Task: estimate the r²SCAN+rVV10//rev-vdW-DF2 result for the CH2N(a) → CH2(a) + N(a) step on an ε-TaN(10-11) slab terminated by N (remark: not checked against measurements).
Answer: energy change of the surface reaction, each species adsorbed on its own -0.34 eV